MnAs2O7 (space group #5) / r²SCAN / mass density 4.54 g cm⁻³ / energy relative to the most stable decomposition products 18 meV atom⁻¹ / cohesion energy 4.32 eV per atom
FeSi2O5(OH) (space group #5) / r2SCAN+U / mass density 3.03 g cm⁻³ / energy relative to the most stable decomposition products 23 meV atom⁻¹ [observed: FeSi2O5(OH) (ferripyrophyllite, C2/m): density = 3.05 g/cm³ (X-ray density from cell)]
CaCoN (space group #129) / r²SCAN / mass density 4.31 g cm⁻³ / energy relative to the most stable decomposition products 273 meV atom⁻¹ / cohesion energy 4.30 eV per atom / total density of states (TDOS) at EF 0.28 per eV per atom
Cu2FeHfS4 (space group P-4m2) / r²SCAN / mass density 5.23 g cm⁻³ / energy relative to the most stable decomposition products 208 meV atom⁻¹ / cohesion energy 4.57 eV per atom / total density of states (TDOS) at EF 0.46 per eV per atom
hexagonal Rb2MnF6 / r2SCAN+U / mass density 3.89 g cm⁻³ [observed: density = 3.98 g/cm³ (hexagonal, K2MnF6 type, X-ray density)]
Fe3GaO6 (space group #46) / r2SCAN+U / mass density 5.08 g cm⁻³ / energy relative to the most stable decomposition products 66 meV atom⁻¹
Li7Ag5Se6 (space group #1) / r²SCAN / mass density 5.04 g cm⁻³ / energy relative to the most stable decomposition products 9 meV atom⁻¹ / cohesion energy 3.13 eV per atom
Cr4CN2Cl2 (space group #164) / r2SCAN+rVV10 / mass density 4.91 g cm⁻³ / energy relative to the most stable decomposition products 89 meV atom⁻¹ / cohesion energy 4.69 eV per atom